First-principles data

According to r2SCAN+rVV10, tetragonal Pb₂Rh [I4/mcm, #140] has a ΔEf of -0.11 eV per atom.
At the DFT (PBE) level, rhombohedral Sb₃TiY₂ [R3̄m, #166] shows a ΔEf of -0.87 eV per atom.
According to r2SCAN meta-GGA, orthorhombic CNb₂Si₃Zr₃ [Ama2, #40] has a ΔEf of -0.86 eV per atom.
At the r2SCAN meta-GGA level, orthorhombic AsCaH₂Ni [Immm, #71] shows a ΔEf of -0.53 eV per atom.